With r2SCAN, we obtain for Sn replacing Bi (site 2 of 3) in a sheet of Bi3SbTe6 (1/6 substitution) a lattice parameter a of 4.366 Å, a unit cell dimension b of 7.556 Å, a vertical height h between the lowest and highest atoms of 7.545 Å, a mean distance between the dopant and its 6 nearest neighbours of 3.100 Å and an areal strain based on area per atom of -0.475 %. With PBEsol, we obtain for a (11-20)-oriented surface of Al2GaNP2 in No. 156 (3.6 Å thick layer) an IP of 5.67 eV. With PBEsol, we obtain for Zn replacing Ga in a sheet of gallium(II) selenide (1/18 substitution) a lattice parameter a of 3.771 Å, a vertical height h between the lowest and highest atoms of 4.837 Å, a mean distance between the dopant and its 4 nearest neighbours of 2.436 Å and an areal strain based on area per atom of 0.887 %. Calculations on a neutral Al-on-In antisite in CdAlInTe4 in I-4 (35-atom cell, from the pure elements) with PBEsol (remark: doubtful: it includes the strain energy of another functional's geometry) yield a formation enthalpy of -0.17 eV. Calculations on Pb replacing Ga in ordered CuIn0.5Ga0.5O2 in No. 51 (1/4 substitution) with LDA yield a theoretical energy separation between the highest filled and lowest empty states of 0.000 eV. With PBE, we obtain for a neutral Hf vacancy defect in ordered Hf0.25Zr0.25Ti0.5N in No. 25 (32-atom supercell) a density of states N(E) averaged over approximately EF ± 0.4 eV of 0.313 states/eV per atom. With r2SCAN, we obtain for a freestanding sheet of ordered Sn0.75Ge0.25S0.5Se1.5 (remark: doubtful) an IP of 6.19 eV. Calculations on SnPtS2Se2 in No. 12 with HSE06@PBE yield a theoretical minimum vertical band gap of 1.566 eV. Calculations on a freestanding sheet of Hf3S5Se in No. 146 (2-layer-thick film) with PBEsol yield an IP of 6.19 eV. With TPSS, we obtain for a freestanding sheet of rhombohedral chromium(III) bromide (2-layer-thick film) an IP of 6.43 eV. Calculations on ordered Ta0.5Nb0.5PO5 in No. 99 with PBE yield an electron effective mass of 1.64 m0. Calculations on a sheet of BiSb3SeTe5 in Cm (2 layers) with PET-OMat-S+D3(BJ) (machine-learned potential) yield an energy of cleavage of 0.41 J/m^2. With LDA, we obtain for a neutral B interstitial in L10 VIr in P4/mmm (under +0.75% of biaxial strain in the (001) plane, 32-atom cell) a density of states N(E) averaged over approximately EF ± 0.4 eV of 0.922 states/eV per atom. Calculations on ordered MgGa1.5Al0.5O4 in No. 166 with SevenNet-l3i5+D3(BJ) (machine-learned potential) yield a compression modulus of 173 GPa. Calculations on MgGeP2 in I-42d with MACE-MPA-0+D3(BJ) (machine-learned potential) yield a formation energy of -0.30 eV/atom. With r2SCAN, we obtain for Ga2BSbAs2 in No. 156 an average volume per atom of 21.2 Å^3/atom. Calculations on As substituting for S in MgCdSSe in R3m (1 in 7) with vdW-DF-C09 yield a net μ_spin per cell of 1 μ_B and a largest single-site spin moment (m_max) of 0.535 μ_B. With r2SCAN, we obtain for the (11-20) surface of ScTlS2 in P63/mmc (3.7 Å film) an IP of 6.03 eV. With PBE, we obtain for a (100)-oriented surface of In2AlNSb2 in No. 119 (6.2 Å thick layer) a density of states N(E) averaged over approximately EF ± 0.2 eV of 0.194 states/eV per atom. Calculations on the barium strontium zirconium oxide BaSr2Zr3O9 in No. 164 with MACE-MPA-0 (machine-learned potential) (remark: doubtful: the cell and its end members may not have kept one structure) yield an excess enthalpy over a mechanical mixture of Pm-3m BaZrO3 and Pm-3m SrZrO3 of 0.740 meV/atom. With PBE, we obtain for a neutral N vacancy defect (next to 6 Nb) in tantalum niobium nitride TaNb2N3 in No. 187 (24-atom supercell) a density of states N(E) averaged over approximately EF ± 0.4 eV of 0.291 states/eV per atom. With LDA, we obtain for CuAu-I Ga0.5Al0.5As a compression modulus of 76 GPa. Calculations on a freestanding sheet of WVS3Te in No. 31 (2-layer-thick film) with optB88-vdW (remark: doubtful) yield a work function Φ of 6.00 eV. With PBE+D3(BJ), we obtain for the tantalum tungsten sulfide TaWS4 in No. 164 a lattice parameter a of 3.227 Å and a lattice constant c of 24.09 Å.